Task: estimate the DFT-r2SCAN result for Al<sub>4</sub>P<sub>2</sub>BiSb (space group P-4m2, tetragonal).
Answer: volume 25 Å³ per atom

Task: estimate the DFT-HSE06 result for ScMo5 (space group Cmmm).
Answer: volume 16 Å³ per atom

Task: estimate the PET-MAD-S 1.6 (machine-learned potential) result for Cu<sub>2</sub>Al<sub>3</sub> (space group P-3m1, trigonal) (-1% uniaxial deformation along [11-20]).
Answer: volume 15 Å³ per atom

Q: What does DFT-HSE06 give for ordered In<sub>0.75</sub>Ga<sub>0.25</sub>P<sub>0.75</sub>Sb<sub>0.25</sub> (space group R3m, rhombohedral)?
A: The volume is 26 Å³ per atom.

Task: estimate the DFT-r2SCAN result for ordered Ga<sub>0.25</sub>Al<sub>0.625</sub>In<sub>0.125</sub>N (space group Pm, monoclinic).
Answer: volume 11 Å³ per atom

Task: estimate the DFT-PBEsol result for Be3ZnSe4 (space group P-43m) (at 10 GPa).
Answer: volume 16 Å³ per atom

Task: estimate the BEEF-vdW result for BeMgZn<sub>2</sub>Te<sub>4</sub> (space group P-42m, tetragonal).
Answer: volume 29 Å³ per atom

Q: What does r2SCAN+D3(BJ) give for SnCl<sub>3</sub>Br (space group Pmn2<sub>1</sub>, orthorhombic)?
A: The volume is 33 Å³ per atom.